DFT results

When Pt_Ir substitutional defect in amorphous Ir45Ta55 (sample mean, one value per site) is calculated with RPBE on r²SCAN geometries (remark: the same calculation in r2SCAN missed its lab check; a learned potential made the glass; only 2 sites gave a value; sites were chosen for an easy hop of the host's atom), the difference in vacancy-mediated diffusion activation energy from Ir self-diffusion, taken as barrier difference less vacancy binding energy is -0.17 eV.
When Sb_Ir substitutional defect in amorphous Ir45Ta55 (sample mean, one value per site) is calculated with RPBE on r²SCAN geometries (remark: the same calculation in r2SCAN missed its lab check; a learned potential made the glass; only 2 sites gave a value; sites were chosen for an easy hop of the host's atom), the difference in vacancy-mediated diffusion activation energy from Ir self-diffusion, taken as barrier difference less vacancy binding energy is -0.95 eV.